formula	system	method	remark	reactive adsorption energy from the gas (negative if exothermic) [eV]
hydroxylated wurtzite ZnO(0001) (5.6 bridging OH per nm²) with adsorbed MoCl₅	coverage 0.92 per nm², reacted: split into MoCl4 (on O and Zn) and Cl (on Zn), 1 Mo-Cl bond opened	RPBE-D3//r2SCAN+rVV10	not checked against measurements; the slab has an unscreened polarization field; other products may be lower	-5.15
OH adsorbed on α-cristobalite SiO₂(101) with 4.9 NH₂ per nm²	coverage 0.61 per nm², reacted: its O on 1 Si, H2N came loose from the slab, and in the surface 1 Si-N bond opened	ωB97M-V//r2SCAN+rVV10	not checked against measurements; the surface is metastable, as it has a lower form; other products may be lower	-1.20
O₃ on the unpassivated, W-terminated (0001) surface of WC	coverage 1.14 per nm², reacted: split into 3 × O (on W), 2 O-O bonds opened	vdW-DF2	the same calculation in r2SCAN+rVV10 missed its lab check	-15.34
HBr adsorption on AlN(10-10) bearing Al–NH₂ and N–H terminations, one per top atom	coverage 1.08 per nm², reacted: split into Br (unbound) and H (on N), 1 Br-H bond opened	rev-vdW-DF2//r2SCAN+rVV10	not checked against measurements; other products may be lower	-1.54
dicobalt hexacarbonyl tert-butylacetylene adsorbed on clean Pt(111)	coverage 0.94 per nm², reacted: split into Co2C12H9O6 (on Pt) and H (on Pt), 2 Co-C and 1 C-H bonds opened	r2SCAN+rVV10	this method missed its lab check; other products may be lower	-6.11
H₂ on the unpassivated, Ti-terminated (111) surface of TiN	coverage 1.08 per nm², reacted: split into 2 × H (on Ti), 1 H-H bond opened	RPBE	the same calculation in r2SCAN+rVV10 missed its lab check; the slab's magnetism is unchecked; other products may be lower	-2.30
ClF₃ on the pristine bixbyite Y₂O₃ (111) surface	coverage 0.52 per nm², reacted: split into F2Cl (on Y) and F (on Y), 1 Cl-F bond opened	rev-vdW-DF2//r2SCAN+rVV10	not checked against measurements; the gap nearly closes, so it's sensitive to the cell and method	-4.54
ethyl mercaptan adsorbed on the clean (10-10) surface of ruthenium	coverage 1.09 per nm², reacted: split into C2H5S (on Ru) and H (on Ru), 1 S-H bond opened	rev-vdW-DF2	the same calculation in r2SCAN+rVV10 missed its lab check; other products may be lower	-2.92
InMe3 adsorbed on GaN(0001), with three F for every four top Ga atoms	coverage 0.95 per nm², reacted: split into InC2H6 (on F and Ga) and CH3 (on Ga), 1 In-C bond opened	RPBE-D3//r2SCAN+rVV10	not checked against measurements; the slab has an unscreened polarization field	-3.24
NF₃ on bare tetragonal rutile SnO₂(110)	coverage 0.78 per nm², reacted: split into NO (with O from the surface, unbound) and 3 × F (on Sn), 3 F-N bonds opened	r2SCAN+rVV10	not checked against measurements; depends on the slab's thickness; other products may be lower	-6.47
HCOOH on hydroxylated monoclinic HfO₂(001) with 7.6 bridging OH per nm²	coverage 0.95 per nm², reacted: split into CHO2 (on Hf) and H (on O), 1 O-H bond opened	ωB97M-V//r2SCAN+rVV10	not checked against measurements; other products may be lower	-1.65
atomic N adsorbed on GaAs(100)-(2×2), ending in As dimers with one H each	coverage 0.78 per nm², reacted: NH (with H from the surface, on As and Ga)	ωB97M-V//r2SCAN+rVV10	not checked against measurements; other products may be lower	-4.41